According to MS2, ScAu5 [P4/mmm] has an electronic DOS in a window of about ±0.2 eV centered on the Fermi energy of 0.360 states/eV per atom.
According to DFT (r2SCAN), CuKS [Cmcm] has a CBM effective mass of 0.50 mₑ.
According to hybrid DFT (HSE06), Rh2Ti [Cmmm] ((001) in-plane biaxial strain of -0.5%) has a V/N of 14.0 Å^3/atom.
At the DFT (r2SCAN) level, HfMgZn [P4/nmm] shows an electronic DOS in a window of about ±0.2 eV centered on the Fermi energy of 0.513 states/eV per atom, an orientationally averaged unscreened plasma frequency of 4.702 eV, an in-plane Drude plasma frequency of 5.156 eV, a Drude ħω_p (c-axis component) of 3.626 eV, an orientation-averaged ρλ product of 13.63 10⁻¹⁶ Ω m² and a product of resistivity and electron mean free path in the ab plane of 11.73 10⁻¹⁶ Ω m².